First-principles data

1. Ni(tmeda)Cl2 adsorbed on Ni/Si-terminated NiSi(111) precovered with 3.9 I per nm², 1.54 nm² cell, tmeda: tetramethylethylenediamine: rev-vdW-DF2 shortest Cl–Si bond length between adsorbate and surface 2.16 angstrom, max. Ni-N bond length (adsorbate) 2.12 angstrom, carbon–nitrogen bond length in the adsorbate 1.48 angstrom, C-C bond length of the adsorbed species 1.51 angstrom, max. Ni-Cl bond length (adsorbate) 2.34 angstrom
2. SiH2Cl2 adsorbed on bare β-Si3N4(10-10), coverage 0.76 per nm², intact: r2SCAN+rVV10 (remark: at best metastable, as a reacted form is lower in r2SCAN+rVV10) shortest bond from adsorbate Cl to surface Si 2.26 angstrom, largest adsorption-induced change in Si-Cl bond length 0.233 angstrom, largest adsorption-induced change in Si-H bond length -0.012 angstrom